DFT results

4H-CSi (P6$_3$mc), defect pair of a Ti atom occupying a Si lattice site and a Ga atom occupying a Si lattice site, 4H polytype, charge 0, spin 1/2, on the hexagonal site of Si and the quasi-cubic site of Si, about Cs symmetry
functional: r2SCAN on HSE06 geometries
remark: probably depends on the cell's size
net unpaired spin on all carbon atoms combined: 0.95 electrons
net unpaired spin on all gallium atoms combined: 0.02 electrons
net unpaired spin on all silicon atoms combined: 0.03 electrons
net unpaired spin on all titanium atoms combined: 0.00 electrons

β-N$_4$Si$_3$ (P6$_3$/m), defect pair of a Ti atom occupying a Si lattice site and a C atom occupying a Si lattice site, charge -3, spin 1/2, about C1 symmetry
functional: r2SCAN on HSE06 geometries
net unpaired spin on all carbon atoms combined: 0.00 electrons
net unpaired spin on all nitrogen atoms combined: 0.07 electrons
net unpaired spin on all silicon atoms combined: 0.04 electrons
net unpaired spin on all titanium atoms combined: 0.89 electrons

baddeleyite (O$_2$Zr), defect pair of a Ge atom occupying a Zr lattice site and a C atom occupying an O lattice site, charge +1, spin 1/2, on the O site with 4 Zr at a mean 2.21 Å, about C1 symmetry
functional: HSE06
remark: this charge is never the stable one
net unpaired spin on all carbon atoms combined: 0.72 electrons
net unpaired spin on all germanium atoms combined: 0.01 electrons
net unpaired spin on all oxygen atoms combined: 0.22 electrons
net unpaired spin on all zirconium atoms combined: 0.04 electrons

C (Fd-3m), Mg on C's site next to S on C's site, charge +1, spin 1/2, about C3v symmetry
functional: r2SCAN on HSE06 geometries
net unpaired spin on all carbon atoms combined: 0.85 electrons
net unpaired spin on all magnesium atoms combined: 0.05 electrons
net unpaired spin on all sulfur atoms combined: 0.10 electrons

ordered Hf$_{0.5}$Zr$_{0.5}$O$_2$ (Pc), defect pair of a Si atom occupying a Hf lattice site and a C atom occupying an O lattice site, polar orthorhombic phase, Hf and Zr in alternate (001) planes, charge -1, spin 1/2, on the O site with 2 Hf and 2 Zr at a mean 2.19 Å, about C1 symmetry
functional: DD-PBE0 on HSE06 geometries
remark: this charge is never the stable one
net unpaired spin on all carbon atoms combined: 0.70 electrons
net unpaired spin on all hafnium atoms combined: 0.04 electrons
net unpaired spin on all oxygen atoms combined: 0.18 electrons
net unpaired spin on all silicon atoms combined: 0.00 electrons
net unpaired spin on all zirconium atoms combined: 0.07 electrons